Computed values

## TiTaWAl intermetallic (P4mm, No. 99), (110) slab, film thickness 9.2 Å
MS-PBEl results
work function: 4.7 eV

## AuBi intermetallic (Fm-3m, No. 225), (110) slab, film thickness 18.6 Å
r²SCAN results
work function: 4.5 eV

## FePt4 (I4/m), (100) surface, 12.2 Å film
PBEsol results
work function: 5.3 eV

## Ca2Ir2GaAl intermetallic (C2/c, No. 15), (001) slab, film thickness 4.2 Å
SG4 results
work function: 2.9 eV

## tin telluride SnTe5, slab model of the (100) surface, film thickness ~11 Å
r²SCAN results
work function: 5.3 eV

## Nb6Mo5Pt intermetallic (Immm, No. 71), (001) slab, film thickness 6.8 Å
PBEsol results
work function: 4.8 eV

## Pd2PtGe2 (Cmc21), (100) surface, 5.7 Å film
HSEsol results
work function: 4.9 eV

## TaRuCo2 (I4/mmm), (100) surface, 3.7 Å film
PBEsol results
work function: 4.4 eV

## iron aluminum silicide Fe5Al4Si (P4/mmm, No. 123), (110) slab, film thickness 4.0 Å
vdW-DF2 results
work function: 4.6 eV

## Co3Al intermetallic (Fm-3m, No. 225), (110) slab, film thickness 4.0 Å
PBEsol+SOC results
work function: 4.8 eV

## Mg4PdAl (I422), (100) surface, 6.7 Å film
MS-B86bl results
work function: 3.2 eV

## MnFePtNi3 intermetallic (P4mm, No. 99), (110) slab, film thickness 7.4 Å
HSEsol results
work function: 4.5 eV